Simulation summary

r2SCAN+rVV10 run on Sr2CaTe3 [No. 71] finished: averaged Sr self-IFC = 69 N/m, averaged Ca self-IFC = 53 N/m, averaged Te self-IFC = 69 N/m
r2SCAN meta-GGA run on Hg2GeSiP4 [No. 82] finished: averaged Hg self-IFC = 78 N/m, averaged Ge self-IFC = 200 N/m, averaged Si self-IFC = 226 N/m, averaged P self-IFC = 181 N/m
r2SCAN meta-GGA run on CrAsSe [P213] finished: averaged Cr self-IFC = 165 N/m, averaged As self-IFC = 153 N/m, averaged Se self-IFC = 146 N/m
r2SCAN+U run on MnCr2O4 [No. 227] finished: averaged Mn self-IFC = 171 N/m, averaged Cr self-IFC = 377 N/m, averaged O self-IFC = 232 N/m
r2SCAN+rVV10 run on Tl2Te3 [C2/c] finished: averaged Tl self-IFC = 20 N/m, averaged Te self-IFC = 59 N/m
r2SCAN+rVV10 run on Na3ErCl6 [P21/c] finished: averaged Na self-IFC = 31 N/m, averaged Er self-IFC = 181 N/m, averaged Cl self-IFC = 61 N/m
r2SCAN meta-GGA run on SrCa3S4 [No. 65] finished: averaged Sr self-IFC = 104 N/m, averaged Ca self-IFC = 82 N/m, averaged S self-IFC = 89 N/m
r2SCAN+rVV10 run on Hf2TeS6 [No. 12] finished: averaged Hf self-IFC = 174 N/m, averaged Te self-IFC = 148 N/m, averaged S self-IFC = 120 N/m
r2SCAN+rVV10 run on Sr4SiP4 [No. 137] finished: averaged Sr self-IFC = 75 N/m, averaged Si self-IFC = 207 N/m, averaged P self-IFC = 106 N/m
r2SCAN meta-GGA run on TlNi2S2 [No. 139] finished: averaged Tl self-IFC = 19 N/m, averaged Ni self-IFC = 106 N/m, averaged S self-IFC = 108 N/m
r2SCAN meta-GGA run on Na2U2SiO8F2 [I41/amd] finished: averaged Na self-IFC = 33 N/m, averaged U self-IFC = 757 N/m, averaged Si self-IFC = 722 N/m, averaged O self-IFC = 258 N/m, averaged F self-IFC = 90 N/m
r2SCAN meta-GGA run on orthorhombic LiTiO(PO4) finished: averaged Li self-IFC = 47 N/m, averaged Ti self-IFC = 447 N/m, averaged P self-IFC = 992 N/m, averaged O self-IFC = 329 N/m
r2SCAN meta-GGA run on CaRuO4 [Pbcn] finished: averaged Ca self-IFC = 108 N/m, averaged Ru self-IFC = 643 N/m, averaged O self-IFC = 217 N/m
r2SCAN meta-GGA run on GdY3V4O16 [No. 21] finished: averaged Gd self-IFC = 215 N/m, averaged Y self-IFC = 203 N/m, averaged V self-IFC = 819 N/m, averaged O self-IFC = 244 N/m
r2SCAN meta-GGA run on BiTiSbO6 [P312] finished: averaged Bi self-IFC = 128 N/m, averaged Ti self-IFC = 321 N/m, averaged Sb self-IFC = 577 N/m, averaged O self-IFC = 200 N/m
r2SCAN meta-GGA run on AgMg2GaS4 [No. 121] finished: averaged Ag self-IFC = 44 N/m, averaged Mg self-IFC = 111 N/m, averaged Ga self-IFC = 187 N/m, averaged S self-IFC = 140 N/m